| crystal | symmetry | system | functional | remark | result |
|---|---|---|---|---|---|
| beta-silicon nitride | - | O–O defect pair (O$_{i}$–O$_{i}$), charge -2, on the N site with 3 Si at 1.73 to 1.74 Å, atom: O with 2 Si at 1.61 to 1.76 Å, part of the defect | r²SCAN | - | ground-state Bader charge of O -1.62 e |
| Ir(111)-(2×2) with 0.25 ML of O in fcc sites | - | surface O atom (bonded to 2 Ir, and to Ru of the adsorbate; 0.4 Å above the adsorbate-free surface's top heavy atom) beside the adsorbed product of the step RuCp2 → Ru(C5H5)* + C5H5*, surface coverage 0.98 nm⁻² | r2SCAN on r2SCAN+rVV10 geometries | the product may have lower forms | Bader charge on O in the ground state -0.83 e; Bader charge on O in the core-hole state, including the charge of the hole -0.65 e |
| alpha-quartz silica | P3$_{2}$21, no. 154 | O–H defect pair (O$_{i}$–H$_{i}$), charge -1, atom: O with 1 H at 0.96 Å and 1 Si at 1.68 Å, part of the defect | r²SCAN | - | ground-state Bader charge of O -1.43 e; change in O Bader charge relative to the perfect crystal 0.19 e |
| bare monoclinic-phase ZrO$_{2}$ ($\bar{1}$11) substrate | - | surface O atom (bonded to 3 Zr, and to Hf of the adsorbate; 0.5 Å below the adsorbate-free surface's top heavy atom; one of 2 alike) beside the adsorbed product of the step Hf(NMe2)4 → Hf(NMe2)3* + NMe2*, surface coverage 0.75 nm⁻² | r2SCAN on r2SCAN+rVV10 geometries | the product may have lower forms | Bader charge on O in the ground state -1.37 e; Bader charge on O in the core-hole state, including the charge of the hole -0.84 e; range of initial-state O 1s core-level shifts among like atoms (max − min) 0.13 eV |
| amorphous HfO$_{2}$ film with TiN(001) top and bottom electrodes | - | O atom (bonded to 3 Hf at 2.12 to 2.42 Å and 1 Ti at 2.14 Å; 2.5 Å from the defect's centre; 2.2 Å into the amorphous HfO2 from the electrode's outer plane) at an O vacancy (4.3 Å into the amorphous HfO2 from the electrode's outer plane) in a stack | r²SCAN | one small model of the interface; the stack has a lower, rebuilt form | Bader charge on O in the ground state -1.37 e; electron gain Δn at the core-hole site (bands within ~1 eV of E$_{F}$) 0.00 |
| HZO | Pc, no. 7 | vacancy–F defect pair (V$_{Hf}$–F$_{O}$), ferroelectric orthorhombic phase with alternating (001) planes of Hf and Zr, q = -3, at the O site neighboring 2 Hf at 2.04–2.13 Å and 1 Zr at 2.17 Å | r²SCAN | - | O Bader charge (mean of 3 atoms, 3.1 Å from defect centre) -1.31 e; atoms-in-molecules (AIM) charge of one oxygen atom 3.3 Å from the defect's center -1.34 e; net Bader charge of one oxygen atom located 3.4 Å from the center of the defect, for the lower-valued of 2 kinds of site there -1.33 e; partial charge q from Bader analysis of one O atom 3.4 Å away from the defect center, the higher in signed value of 2 types there -1.27 e; atoms-in-molecules (AIM) charge of one zirconium atom 3.4 Å from the defect's center 2.63 e; atoms-in-molecules (AIM) charge of one oxygen atom 3.5 Å from the defect's center -1.35 e |
| clean W(110) surface | - | O atom (bonded to H and C, and to W of the surface; donating an H bond to O) of intact adsorbed acetylacetone (enol), surface coverage 0.88 nm⁻² | r2SCAN on r2SCAN+rVV10 geometries | - | Bader charge on O in the ground state -1.19 e; Bader charge on O in the core-hole state, including the charge of the hole -1.00 e; ΔN$_{Bader}$ of the adsorbate (core-hole state minus ground state, overestimates charge transfer) 0.68 |
| clean Ru(0001) surface | - | O atom (in C4CrO4; bonded to C; one of 2 alike) of reacted Cr(CO)6 (split into C4CrO4 (on Ru) and 2 × CO (on Ru)), surface coverage 0.99 nm⁻² | r2SCAN on r2SCAN+rVV10 geometries | other products may be lower | Bader charge on O in the ground state -1.12 e; range of initial-state O 1s core-level shifts among like atoms (max − min) 0.10 eV |
| beta-gallium oxide | C2/m, no. 12 | H–C defect pair (H$_{i}$–C$_{O}$), charge -1, on the O site with 3 Ga at 1.84 to 1.94 Å, atom: O with 4 Ga at 1.83 to 2.19 Å, 2.8 Å from the defect | r²SCAN | - | ground-state Bader charge of O -1.31 e; change in O Bader charge relative to the perfect crystal 0.00 e |
| hydroxyl-covered (0001) face of alpha-Al$_{2}$O$_{3}$ bearing 15.3 bridged OH groups per square nanometre | - | surface O atom (bonded to H, and to P of the adsorbate; donating an H bond to O; 2.2 Å above the adsorbate-free surface's top heavy atom) beside reacted PF5 (split into F4HOP (with OH from the slab, with no bond to the surface) and F (on Al)), surface coverage 0.73 nm⁻² | r2SCAN on r2SCAN+rVV10 geometries | other products may be lower | Bader charge on O in the ground state -1.44 e; Bader charge on O in the core-hole state, including the charge of the hole -0.84 e |
| tantalum carbide | Fm$\bar{3}$m, no. 225 | V_C–O complex, O adjacent to 6 Ta | r²SCAN | - | Bader charge on O -1.43 e; O Bader volume 11.0 Å^3 |
| InGaZnO4 | P2/m | Al on Ga's site next to Al on Ga's site, Ga and Zn ordered in rows, charge 0 | r²SCAN | - | atoms-in-molecules (AIM) charge of one oxygen atom 0.8 Å from the defect's center -1.56 e; O Bader charge (mean of 2 atoms, 2.4 Å from defect centre) -1.44 e; O Bader charge (mean of 2 atoms, 2.5 Å from defect centre) -1.41 e; O Bader charge (mean of 2 atoms, 2.6 Å from defect centre) -1.37 e; atoms-in-molecules (AIM) charge of one zinc atom 2.7 Å from the defect's center 1.32 e; O Bader charge (mean of 2 atoms, 3.3 Å from defect centre) -1.43 e |
| clean Cu(111) surface | - | O atom (in CO; bonded to C) of reacted COS (split into CO (on Cu) and S (on Cu)), surface coverage 1.14 nm⁻² | r2SCAN on r2SCAN+rVV10 geometries | other products may be lower | Bader charge on O in the ground state -1.06 e; Bader charge on O in the core-hole state, including the charge of the hole -0.72 e; ΔN$_{Bader}$ of the adsorbate (core-hole state minus ground state, overestimates charge transfer) 1.00 |
| a-HfO$_{2}$ (6.7 OH/nm²) | - | surface O atom (bonded to H and 2 Hf, and to Hf of the adsorbate; donating an H bond to O; 2.5 Å below the adsorbate-free surface's top heavy atom) beside intact adsorbed HfF4, surface coverage 0.84 nm⁻² | r2SCAN on r2SCAN+rVV10 geometries | one small patch, and a learned potential made the glass | Bader charge on O in the ground state -1.37 e; Bader charge on O in the core-hole state, including the charge of the hole -0.84 e |
| OH/H-terminated Si(100)-(2×1) (one of each per dimer, all OH on the same side of the dimer row) | - | O atom (in a molecule with no bond to the surface; bonded to C; accepting an H bond from O) of intact adsorbed acetic acid, surface coverage 0.85 nm⁻² | r2SCAN on r2SCAN+rVV10 geometries | at best metastable, as a reacted form is lower | Bader charge on O in the ground state -1.25 e; Bader charge on O in the core-hole state, including the charge of the hole -0.71 e; ΔN$_{Bader}$ of the adsorbate (core-hole state minus ground state, overestimates charge transfer) 0.10 |
| orthorhombic-phase Hf$_{0.5}$Zr$_{0.5}$O$_{2}$ layer contacted on both sides by tungsten (001) | - | O atom (bonded to 2 Zr at 2.11 to 2.25 Å and 2 Hf at 2.21 to 2.34 Å; 4.3 Å into the orthorhombic Hf0.5Zr0.5O2 from the electrode's outer plane that the polarization points away from) in a stack | r²SCAN | one small model of the interface | Bader charge on O in the ground state -1.39 e; electron gain Δn at the core-hole site (bands within ~1 eV of E$_{F}$) 0.00 |
| hexagonal lanthanum oxide | - | vacancy–F defect pair (V$_{La}$–F$_{O}$), -2 charge state, on the oxygen site with 4 lanthanum neighbors between 2.37 and 2.45 Å | r²SCAN | - | O Bader charge (mean of 2 atoms, 3.6 Å from defect centre) -1.37 e; atoms-in-molecules (AIM) charge of one oxygen atom 3.8 Å from the defect's center -1.44 e; atoms-in-molecules (AIM) charge of one oxygen atom 4.1 Å from the defect's center -1.37 e; atoms-in-molecules (AIM) charge of one oxygen atom 4.2 Å from the defect's center -1.42 e; atoms-in-molecules (AIM) charge of one lanthanum atom 4.5 Å from the defect's center 2.09 e; La Bader charge (mean of 2 atoms, 5.3 Å from defect centre) 2.07 e |
| hydroxylated (111) surface of bixbyite-type In$_{2}$O$_{3}$ with a bridging OH coverage of 3.4 nm⁻² | - | surface O atom (bonded to 4 In; 2.2 Å below the surface's top heavy atom; one of 3 alike) | r2SCAN on r2SCAN+rVV10 geometries | - | Bader charge on O in the ground state -1.28 e; Bader charge on O in the core-hole state, including the charge of the hole -0.81 e |
| tetragonal strontium titanate | I4/mcm, no. 140 | titanium–oxygen divacancy (V$_{Ti}$–V$_{O}$), charge -2, on the O site with 2 Ti at 1.96 Å and 4 Sr at 2.67 to 2.85 Å, atom: O with 1 Ti at 1.78 Å and 4 Sr at 2.57 to 2.74 Å, 2.1 Å from the defect | r²SCAN | - | ground-state Bader charge of O -1.22 e; change in O Bader charge relative to the perfect crystal 0.09 e |
| gaseous trimethoxyborane (B(OMe)3) | - | O atom (bonded to B and C; one of 3 alike), isolated-molecule calculation | r2SCAN on r2SCAN+rVV10 geometries | - | Bader charge on O in the ground state -1.37 e; Bader charge on O in the core-hole state, including the charge of the hole -0.76 e |
| clean GaN(10$\bar{1}$0) | - | O atom (in CH3O; bonded to C, and to Ga of the surface) of reacted MeOH (split into CH3O (on Ga) and H (on N)), surface coverage 1.01 nm⁻² | r2SCAN on r2SCAN+rVV10 geometries | other products may be lower | Bader charge on O in the ground state -1.22 e; Bader charge on O in the core-hole state, including the charge of the hole -0.70 e; ΔN$_{Bader}$ of the adsorbate (core-hole state minus ground state, overestimates charge transfer) 0.26 |
| a-SiO$_{2}$ between two Mo(110) contacts (1.8 extra O/nm²) | - | O atom (bonded to 2 Si at 1.62 to 1.66 Å with an angle of 123°; 3.6 Å into the amorphous SiO2 from the electrode's outer plane) in a stack | r²SCAN | one small model of the interface; the stack has a lower, rebuilt form | Bader charge on O in the ground state -1.67 e; electron gain Δn at the core-hole site (bands within ~1 eV of E$_{F}$) 0.00 |
| ruthenium aluminide | Pm$\bar{3}$m, no. 221 | O interstitial migration, rate-limiting transition state for 3D diffusion, O with 3 Al and 2 Ru neighbors | r²SCAN | - | Bader charge on O -1.49 e; O Bader volume 9.6 Å^3 |
| bare NiAl(110) | - | O atom (in C3NiO3; bonded to C; O-C 1.14 Å) of reacted Ni(CO)4 (split into C3NiO3 (on Al and Ni) and CO (on Ni)), coverage 1.08 per nm² | r2SCAN on r2SCAN+rVV10 geometries | other products may be lower | Bader charge on O in the ground state -1.12 e |